Calculated properties

At the DD-RSH-CAM level, a tin substitutional on zinc (Sn_Zn) in Zn₄SeS₃ [P4̄3m] (an ordered alloy) (remark: a charge may not be stable) shows a zero phonon line (hole capture at charge +1) of 1.93 eV, a relaxation energy (hole capture at charge +1) of 0.78 eV, a mean phonon energy (hole capture at charge +1) of 32 meV, a lower bound on the Huang Rhys factor (hole capture at charge +1) of 24.3, a classical barrier to nonradiative capture (hole capture at charge +1) of 0.42 eV and an emission peak if radiative (hole capture at charge +1) of 1.14 eV.
According to HSE06, a cadmium substitutional on lithium (Cd_Li) in ferroelectric NbLiO₃ [R3c] (remark: this method missed its lab check on levels) has a zero phonon line (hole capture at charge 0) of 4.68 eV, a relaxation energy (hole capture at charge 0) of 0.72 eV, a mean phonon energy (hole capture at charge 0) of 82 meV, a lower bound on the Huang Rhys factor (hole capture at charge 0) of 8.8, a classical barrier to nonradiative capture (hole capture at charge 0) of 5.45 eV and an emission peak if radiative (hole capture at charge 0) of 3.96 eV.
At the r²SCAN with HSE06 band edges level, a tin substitutional on magnesium (Sn_Mg) in Al₂MgO₄ spinel [Fd3̄m] shows a zero phonon line (hole capture at charge +1) of 4.05 eV, a relaxation energy (hole capture at charge +1) of 1.26 eV, a mean phonon energy (hole capture at charge +1) of 86 meV, a lower bound on the Huang Rhys factor (hole capture at charge +1) of 14.6, a classical barrier to nonradiative capture (hole capture at charge +1) of 1.55 eV and an emission width at 300 K (hole capture at charge +1) of 0.81 eV.
According to HSE06, Mn on Sr's site in cubic SrTiO3 [Pm-3m] (remark: this method missed its lab check on levels) has a zero phonon line (hole capture at charge 0) of 1.83 eV, a relaxation energy (hole capture at charge 0) of 1.73 eV and a classical barrier to nonradiative capture (hole capture at charge 0) of 0.00 eV.
At the HSE06 level, silver in an interstitial position (Agᵢ) in ZrSiO₄ [I4₁/amd] (remark: a lower state may be missing; the carriers may be the host's own; this method missed its lab check on levels) shows a zero phonon line (electron capture at charge +2) of 5.19 eV, a relaxation energy (electron capture at charge +2) of 1.18 eV, a mean phonon energy (electron capture at charge +2) of 74 meV, a classical barrier to nonradiative capture (electron capture at charge +2) of 3.39 eV, an emission peak if radiative (electron capture at charge +2) of 4.00 eV and an emission width at 300 K (electron capture at charge +2) of 0.74 eV.
At the r²SCAN with HSE06 band edges level, a bromine substitutional on fluorine (Br_F) in beta-YF₃ (on the 4c site with 3 Y + 8 F neighbours at a mean 2.63 Å) shows a zero phonon line (electron capture at charge +1) of 7.57 eV, a relaxation energy (electron capture at charge +1) of 1.31 eV, a mean phonon energy (electron capture at charge +1) of 47 meV, a lower bound on the Huang Rhys factor (electron capture at charge +1) of 28.0, a classical barrier to nonradiative capture (electron capture at charge +1) of 7.47 eV and an emission width at 300 K (electron capture at charge +1) of 0.69 eV.
At the r²SCAN with HSE06 band edges level, an Au dopant on a Ce site in ceria (ceric oxide) [Fm-3m] shows a zero phonon line (electron capture at charge +1) of 1.95 eV, a relaxation energy (electron capture at charge +1) of 0.86 eV, a mean phonon energy (electron capture at charge +1) of 37 meV, a lower bound on the Huang Rhys factor (electron capture at charge +1) of 23.4, a classical barrier to nonradiative capture (electron capture at charge +1) of 0.34 eV and an emission width at 300 K (electron capture at charge +1) of 0.54 eV.
At the DD-RSH-CAM level, a tantalum substitutional on magnesium (Ta_Mg) in ZnMgO₂ [Pmc2₁] (an ordered alloy) shows a zero phonon line (hole capture at charge +2) of 4.33 eV, a relaxation energy (hole capture at charge +2) of 1.43 eV, a mean phonon energy (hole capture at charge +2) of 78 meV, a lower bound on the Huang Rhys factor (hole capture at charge +2) of 18.2, a classical barrier to nonradiative capture (hole capture at charge +2) of 1.47 eV and an emission peak if radiative (hole capture at charge +2) of 2.90 eV.
At the HSE06 level, a phosphorus substitutional on zinc (P_Zn) in Zn₃MgSe₄ [P4̄3m] (an ordered alloy) shows a zero phonon line (hole capture at charge 0) of 1.64 eV, a relaxation energy (hole capture at charge 0) of 0.96 eV, a mean phonon energy (hole capture at charge 0) of 21 meV, a lower bound on the Huang Rhys factor (hole capture at charge 0) of 46.8, a classical barrier to nonradiative capture (hole capture at charge 0) of 0.12 eV and an emission peak if radiative (hole capture at charge 0) of 0.68 eV.
At the HSE06 level, a strontium substitutional on germanium (Sr_Ge) in rutile GeO₂ [P4₂/mnm] (remark: a charge may not be stable) shows a zero phonon line (electron capture at charge -1) of 2.72 eV, a relaxation energy (electron capture at charge -1) of 1.63 eV, a mean phonon energy (electron capture at charge -1) of 69 meV, a lower bound on the Huang Rhys factor (electron capture at charge -1) of 23.8, a classical barrier to nonradiative capture (electron capture at charge -1) of 0.18 eV and an emission peak if radiative (electron capture at charge -1) of 1.09 eV.
According to DD-RSH-CAM, a manganese substitutional on aluminum (Mn_Al) in Al₃YN₄ [Cm] (an ordered alloy, on the 2a site with 4 N neighbours at a mean 1.95 Å) (remark: this method missed its lab check on levels) has a zero phonon line (electron capture at charge 0) of 2.55 eV, a relaxation energy (electron capture at charge 0) of 0.81 eV, a mean phonon energy (electron capture at charge 0) of 80 meV, a lower bound on the Huang Rhys factor (electron capture at charge 0) of 10.1, a classical barrier to nonradiative capture (electron capture at charge 0) of 0.93 eV and an emission peak if radiative (electron capture at charge 0) of 1.74 eV.
At the r²SCAN with HSE06 band edges level, a titanium substitutional on indium (Ti_In) in Al₃InAs₄ [P4̄3m] (an ordered alloy) (remark: this method missed its lab check on levels) shows a zero phonon line (electron capture at charge +1) of 1.23 eV, a relaxation energy (electron capture at charge +1) of 0.14 eV, a mean phonon energy (electron capture at charge +1) of 36 meV, a lower bound on the Huang Rhys factor (electron capture at charge +1) of 3.8, a classical barrier to nonradiative capture (electron capture at charge +1) of 2.18 eV and an emission width at 300 K (electron capture at charge +1) of 0.21 eV.
At the r²SCAN+rVV10 with HSE06 band edges level, a lithium substitutional on molybdenum (Li_Mo) in 2H-MoSe₂ shows a zero phonon line (hole capture at charge -2) of 0.87 eV, a relaxation energy (hole capture at charge -2) of 0.03 eV and an emission width at 300 K (hole capture at charge -2) of 0.09 eV.
At the HSE06 level, tantalum in an interstitial position (Taᵢ) in BiSbTe₃ [P2/m] (an ordered alloy) (remark: an unsure finite-size correction; a lower state may be missing; a charge may not be stable; this method missed its lab check on levels) shows a zero phonon line (hole capture at charge +2) of 0.39 eV, a relaxation energy (hole capture at charge +2) of 0.13 eV, an emission peak if radiative (hole capture at charge +2) of 0.26 eV and an emission width at 300 K (hole capture at charge +2) of 0.20 eV.
At the r²SCAN with HSE06 band edges level, a gold substitutional on tungsten (Au_W) in WO₃ [P2₁/c] shows a zero phonon line (electron capture at charge 0) of 1.68 eV and a relaxation energy (electron capture at charge 0) of 1.66 eV.
At the HSE06 level, a rhodium substitutional on titanium (Rh_Ti) in rutile TiO₂ shows a zero phonon line (electron capture at charge 0) of 2.21 eV, a relaxation energy (electron capture at charge 0) of 0.72 eV, a mean phonon energy (electron capture at charge 0) of 84 meV, a lower bound on the Huang Rhys factor (electron capture at charge 0) of 8.5, a classical barrier to nonradiative capture (electron capture at charge 0) of 0.78 eV and an emission peak if radiative (electron capture at charge 0) of 1.49 eV.
According to HSE06, a lead substitutional on zinc (Pb_Zn) in zinc-blende ZnS has a zero phonon line (electron capture at charge +1) of 2.18 eV, a relaxation energy (electron capture at charge +1) of 0.46 eV, a mean phonon energy (electron capture at charge +1) of 37 meV, a lower bound on the Huang Rhys factor (electron capture at charge +1) of 12.4, a classical barrier to nonradiative capture (electron capture at charge +1) of 1.58 eV and an emission peak if radiative (electron capture at charge +1) of 1.71 eV.
According to DD-RSH-CAM, a manganese substitutional on zirconium (Mn_Zr) in TiZrPb₂O₆ [R3m] (remark: this method missed its lab check on levels) has a zero phonon line (electron capture at charge -1) of 2.82 eV, a relaxation energy (electron capture at charge -1) of 2.01 eV, a mean phonon energy (electron capture at charge -1) of 68 meV and a classical barrier to nonradiative capture (electron capture at charge -1) of 0.08 eV.
At the r²SCAN+rVV10 with HSE06 band edges level, interstitial W in Mg3CdTe4 [P-43m] (an ordered alloy) (remark: a lower state may be missing) shows a zero phonon line (hole capture at charge +1) of 1.43 eV, a relaxation energy (hole capture at charge +1) of 0.21 eV, a mean phonon energy (hole capture at charge +1) of 26 meV, a lower bound on the Huang Rhys factor (hole capture at charge +1) of 7.9, a classical barrier to nonradiative capture (hole capture at charge +1) of 1.78 eV and an emission width at 300 K (hole capture at charge +1) of 0.26 eV.
At the r²SCAN+rVV10 with HSE06 band edges level, a gold substitutional on antimony (Au_Sb) in orthorhombic Sb₂Se₃ (on the 4c site with 6 Se neighbours at a mean 2.95 Å) (remark: a charge may not be stable) shows a zero phonon line (hole capture at charge -2) of 0.74 eV, a relaxation energy (hole capture at charge -2) of 0.32 eV and a classical barrier to nonradiative capture (hole capture at charge -2) of 0.14 eV.
At the DD-RSH-CAM level, a platinum substitutional on aluminum (Pt_Al) in AlInP₂ [P4̄m2] shows a zero phonon line (electron capture at charge 0) of 1.42 eV, a relaxation energy (electron capture at charge 0) of 0.22 eV, a mean phonon energy (electron capture at charge 0) of 32 meV, a lower bound on the Huang Rhys factor (electron capture at charge 0) of 6.6, a classical barrier to nonradiative capture (electron capture at charge 0) of 1.68 eV and an emission peak if radiative (electron capture at charge 0) of 1.20 eV.
According to DD-RSH-CAM, a rhenium substitutional on aluminum (Re_Al) in zinc-blende AlP [F4̄3m] has a zero phonon line (electron capture at charge +1) of 1.46 eV, a relaxation energy (electron capture at charge +1) of 0.13 eV, an emission peak if radiative (electron capture at charge +1) of 1.33 eV and an emission width at 300 K (electron capture at charge +1) of 0.19 eV.
At the r²SCAN with HSE06 band edges level, a substitutional Ce dopant in diamond-cubic Ge [Fd-3m, No. 227] (remark: an unsure finite-size correction; not converged with the cell's size; this method missed its lab check on levels) shows a zero phonon line (electron capture at charge +1) of 0.55 eV, a relaxation energy (electron capture at charge +1) of 0.11 eV, a mean phonon energy (electron capture at charge +1) of 17 meV, a lower bound on the Huang Rhys factor (electron capture at charge +1) of 6.4, a classical barrier to nonradiative capture (electron capture at charge +1) of 0.47 eV and an emission width at 300 K (electron capture at charge +1) of 0.18 eV.
According to DD-RSH-CAM, a platinum substitutional on gallium (Pt_Ga) in AlGa₃P₄ [P4̄3m] (an ordered alloy) has a zero phonon line (electron capture at charge 0) of 1.19 eV, a relaxation energy (electron capture at charge 0) of 0.22 eV, a mean phonon energy (electron capture at charge 0) of 29 meV, a lower bound on the Huang Rhys factor (electron capture at charge 0) of 7.7, a classical barrier to nonradiative capture (electron capture at charge 0) of 1.06 eV and an emission peak if radiative (electron capture at charge 0) of 0.97 eV.